Simulation summary

| Crystal | Space group | System | Method | Remark | E_f [eV] |
|---|---|---|---|---|---|
| tetragonal CuSi₃Sr | I4mm | neutral Cu vacancy defect, 25-atom supercell, referenced to the pure elements | HSE06 | doubtful: it includes the strain energy of another functional's geometry | 1.63 |
| tetragonal CHfNZr | P4mm | neutral N-on-C antisite (next to 4 Hf and 2 Zr), 48-atom supercell, referenced to the pure elements | r2SCAN | - | -1.72 |
| tetragonal Ge₂IrRhSr | I4̄m2 | neutral Rh vacancy defect, 25-atom supercell, referenced to the pure elements | mBEEF | doubtful: it includes the strain energy of another functional's geometry | 1.86 |
| rhombohedral Ga₄Rh₃ | R3̄m | neutral Ga vacancy defect (11-fold site), in the rhodium-rich limit, using a cell of 28 atoms | r2SCAN | - | 1.05 |
| Sc6IrAg5 | C2/m | neutral Sc-on-Ag antisite (site 2 of 3), 36-atom cell, from the pure elements | MACE-MPA-0 (machine-learned potential) | - | 1.12 |
| monoclinic CdMg₂S₆Zn₃ | Cm | neutral S vacancy defect (next to 1 Cd, 1 Mg and 2 Zn), 48-atom supercell, referenced to the pure elements | MACE-MPA-0 (machine-learned potential) | - | 3.31 |
| cubic F₆MnTi | Fm3̄m | neutral Ti vacancy defect, 32-atom supercell, referenced to the pure elements | PBEsol | - | 10.12 |
| LaScZn2 | P4/mmm | neutral Sc vacancy, 32-atom cell, from the pure elements | PBEsol | - | 2.08 |
| trigonal Hf₃In₃Rh₂ | P31m | neutral Hf-on-Rh antisite, 48-atom supercell, referenced to the pure elements | r2SCAN+SOC | doubtful: it includes the strain energy of another functional's geometry | 3.76 |
| cubic Ba₄Nb₃O₁₂Sc | Im3̄m | neutral native O interstitial, 40-atom supercell, referenced to the pure elements | MACE-MPA-0 (machine-learned potential) | - | -1.02 |
| tetragonal AsGa₂Ni₉ | P4/mmm | neutral Ni-on-Ga antisite, 48-atom supercell, referenced to the pure elements | PBEsol | - | 1.81 |
| cubic Ba₂FeO₆Ta | Fm3̄m | neutral Fe-on-Ta antisite, 40-atom supercell, referenced to the pure elements | r2SCAN+rVV10 | not the ground state | 7.35 |
| cubic AgMgPdZr | F4̄3m | neutral Mg vacancy defect, 32-atom supercell, referenced to the pure elements | PET-OMat-S (machine-learned potential) | - | 2.13 |
| InAlS2 | Pnma | neutral S vacancy (3-fold site), 32-atom cell, from the pure elements | rVV10 | - | 3.84 |
| tetragonal Ag₂Al₃CuW₂ | P4mm | neutral Cu-on-Ag antisite, 32-atom supercell, referenced to the pure elements | r2SCAN | - | -0.40 |
| WMo8Pt3 | P2/m | neutral Pt-on-Mo antisite (site 5 of 5), 24-atom cell, from the pure elements | PBEsol | - | -0.77 |
| Au2Ag2SnBi | I4mm | neutral Au-on-Bi antisite, 30-atom cell, from the pure elements | r2SCAN+SOC | doubtful: it includes the strain energy of another functional's geometry | 0.02 |
| triclinic BiNO₅Sr | P1 | neutral O vacancy defect (site 5 of 6), 32-atom supercell, referenced to the pure elements | HSE06 | - | 3.94 |
| orthorhombic Ga₃Mg₃Zr₂ | Pmmm | neutral Zr vacancy defect, 32-atom supercell, referenced to the pure elements | r2SCAN | - | 2.15 |
| hexagonal Hf₂Pd₃Pt₃ | P6₃/mmc | neutral Pt-on-Pd antisite, 32-atom supercell, referenced to the pure elements | mBEEF | doubtful: it includes the strain energy of another functional's geometry | -0.29 |
| tetragonal ordered CdSe₀.₈Te₀.₂ | I4̄ | neutral native Te interstitial, 30-atom supercell, referenced to the pure elements | BEEF-vdW | doubtful: it includes the strain energy of another functional's geometry | 2.45 |
| Nb₂RhS₆ | - | neutral S vacancy defect (site 1 of 3) in a sheet, 45-atom supercell, referenced to the pure elements | rev-vdW-DF2 | doubtful: it includes the strain energy of another functional's geometry | 2.24 |
| In3NPSb | Cm | neutral In vacancy (site 5 of 6), 36-atom cell, from the pure elements | SevenNet-0 (machine-learned potential) | - | 1.75 |
| monoclinic Ag₇Ca₃Zn₂ | C2/m | neutral Ag-on-Ca antisite (20-fold site), 36-atom supercell, referenced to the pure elements | HSE06 | doubtful: it includes the strain energy of another functional's geometry | 1.04 |